Computed values

Within DFT-r2SCAN, a neutral As-on-Ga antisite (As_Ga) (site 3 of 4) in Ga₈P₇As in R3, rhombohedral (32-atom cell, from the pure elements) is found to have a formation energy E_f of 1.63 eV. Within PET-MAD-S 1.6 (machine-learned potential), a neutral Se-on-W antisite (Se_W) (next to 5 S and 1 Se) in W₃TaS₇Se in Pm, monoclinic (24-atom cell, from the pure elements) (remark: doubtful: it includes the strain energy of another functional's geometry) is found to have a formation energy E_f of 5.89 eV. Within DFT-PBEsol, a neutral vacant Pt site (Va_Pt) (next to 8 Pt and 4 Y) in Pt₆CrY in P4/mmm, tetragonal (32-atom cell, from the pure elements) is found to have a formation energy E_f of 1.31 eV. The neutral H interstitial (Hᵢ) in InTi₃N₂ in P6₃/mmc, hexagonal (48-atom cell, from the pure elements) was studied in DFT-HSE06 (remark: doubtful: it includes the strain energy of another functional's geometry), where its formation energy E_f equals 0.52 eV. A neutral vacant Pt site (Va_Pt) in PtVZr₂ in P4/mmm, tetragonal (32-atom cell, from the pure elements) was studied in r²SCAN+rVV10 (remark: doubtful: the cells may be in different spin or electronic states, so their differences needn't come from the stated change), where its formation energy E_f equals 0.92 eV. A neutral vacant Ge site (Va_Ge) (site 1 of 3) in Pt₃NbCa₂Ge₄ in P4̄m2, tetragonal (30-atom cell, from the pure elements) was studied in MACE-MPA-0 (machine-learned potential), where its formation energy E_f equals 0.87 eV. A neutral vacant In site (Va_In) (site 2 of 5) in GaIn₅P₅Sb in Pmm2, orthorhombic (24-atom cell, from the pure elements) was studied in DFT-r2SCAN, where its formation energy E_f equals 2.62 eV. A neutral vacant Sr site (Va_Sr) in ZnPtSr in P4/nmm, tetragonal (24-atom cell, from the pure elements) was studied in DFT-PBEsol, where its formation energy E_f equals 2.85 eV. Within PET-MAD-S 1.6 (machine-learned potential), a neutral Zn-on-Mg antisite (Zn_Mg) in InZn₂LaMg in I4̄m2, tetragonal (25-atom cell, from the pure elements) is found to have a formation energy E_f of 0.10 eV. Within DFT (LDA), a neutral Au-on-Ni antisite in HfNi4Au in F-43m (24-atom cell, from the pure elements) (remark: doubtful: it includes the strain energy of another functional's geometry) is found to have a formation energy E_f of 0.31 eV. A neutral Y interstitial in Mg3Y3PdGa2 in P31m (27-atom cell, from the pure elements) was studied in PET-OMat-S (machine-learned potential) (remark: doubtful: a label or description may not fit the structure that was computed), where its formation energy E_f equals 2.54 eV. A neutral C vacancy (site 2 of 2) in TiMoC in R3m (24-atom cell, from the pure elements) was studied in r²SCAN+SOC, where its formation energy E_f equals 1.94 eV. A neutral vacant Sc site (Va_Sc) (next to 1 S and 5 Se) in Sc₄SSe₅ in C2/m, monoclinic (30-atom cell, from the pure elements) was studied in DFT-PBEsol, where its formation energy E_f equals 5.52 eV. A neutral vacant Hf site (Va_Hf) (3-fold site) in AlHf₃C₂ MAX phase (36-atom cell, from the pure elements) was studied in DFT-r2SCAN, where its formation energy E_f equals 5.58 eV. A neutral Y interstitial in Ba3YNb2O9 in P-3m1 (30-atom cell, from the pure elements) was studied in PET-OMAD-S (machine-learned potential), where its formation energy E_f equals 4.45 eV. Within DFT (LDA), a neutral He interstitial in ZrWGe in Pnma (24-atom cell, from the pure elements) (remark: doubtful: it includes the strain energy of another functional's geometry) is found to have a formation energy E_f of 3.50 eV. A neutral vacant In site (Va_In) (next to 1 Hf, 4 In and 7 Ti) in In₆Ti₅Hf in Immm, orthorhombic (36-atom cell, from the pure elements) was studied in DFT-PBEsol, where its formation energy E_f equals 2.35 eV. Within DFT-PBEsol, a neutral vacant O site (Va_O) in gold(III) oxide chloride in R3̄, rhombohedral (36-atom cell, from the pure elements) is found to have a formation energy E_f of 1.63 eV. A neutral Si-on-Ge antisite (Si_Ge) in Sn₂GeSi₉ in Pmm2, orthorhombic (48-atom cell, from the pure elements) was studied in DFT (LDA) (remark: doubtful: it includes the strain energy of another functional's geometry), where its formation energy E_f equals 0.01 eV. Within DFT-PBEsol, a neutral Ge vacancy (site 1 of 2) in Si4CGe3 in Pmm2 (32-atom cell, from the pure elements) (remark: doubtful: it includes the strain energy of another functional's geometry) is found to have a formation energy E_f of 1.58 eV. Within PET-MAD-S 1.6 (machine-learned potential), the neutral Xe interstitial (Xeᵢ) in Ru₂Cl₅I in Amm2, orthorhombic (32-atom cell, from the pure elements) (remark: doubtful: it includes the strain energy of another functional's geometry) is found to have a formation energy E_f of 2.99 eV. A neutral Rh vacancy in TaIrRh in P63/mmc (36-atom cell, from the pure elements) was studied in PET-OMat-S (machine-learned potential), where its formation energy E_f equals 1.09 eV. A neutral vacant Cu site (Va_Cu) in GaCuSiSe₄ in I4̄, tetragonal (35-atom cell, from the pure elements) was studied in DFT (LDA) (remark: doubtful: it includes the strain energy of another functional's geometry), where its formation energy E_f equals 1.05 eV. Within DFT-r2SCAN, a neutral vacant Pb site (Va_Pb) in lead titanium oxide in P2₁/m, monoclinic (30-atom cell, from the pure elements) is found to have a formation energy E_f of 4.58 eV. A neutral N interstitial in Sr2Au3CuGa4 in C222 (30-atom cell, from the pure elements) was studied in DFT-HSE06 (remark: doubtful: it includes the strain energy of another functional's geometry), where its formation energy E_f equals 0.89 eV. Within DFT-HSE06, a neutral O vacancy (site 4 of 5) in Ba2OsHO6 in Cm (30-atom cell, from the pure elements) (remark: not the ground state; doubtful: it includes the strain energy of another functional's geometry) is found to have a formation energy E_f of 2.74 eV. A neutral Pd-on-Au antisite (Pd_Au) in SnAuPd₂ in P4/mmm, tetragonal (32-atom cell, from the pure elements) was studied in DFT-r2SCAN, where its formation energy E_f equals -0.74 eV. A neutral vacant Ge site (Va_Ge) (site 1 of 5) in SnGe₇ in C2/m, monoclinic (32-atom cell, Ge-rich) was studied in PET-MAD-S 1.6 (machine-learned potential), where its formation energy E_f equals 2.06 eV. A neutral vacant Pd site (Va_Pd) in Pd₂MnO₆ in P3̄1m, trigonal (27-atom cell, from the pure elements) was studied in DFT-r2SCAN (remark: doubtful: it includes the strain energy of another functional's geometry), where its formation energy E_f equals 5.08 eV. A neutral vacant Se site (Va_Se) (next to 1 Bi and 2 In) in InBi₂Se₄Cl in C2/m, monoclinic (24-atom cell, from the pure elements) was studied in DFT-r2SCAN (remark: doubtful: it relaxed to a cell whose proportions differ from the given one's by over 8%), where its formation energy E_f equals 2.80 eV. A neutral Te-on-Ge antisite (Te_Ge) in La₄GePTe₂ in P2/m, monoclinic (32-atom cell, from the pure elements) was studied in DFT-PBEsol, where its formation energy E_f equals -1.44 eV. A neutral Mo vacancy in TaVMoC2 in R3m (35-atom cell, from the pure elements) was studied in r²SCAN+SOC, where its formation energy E_f equals 2.91 eV.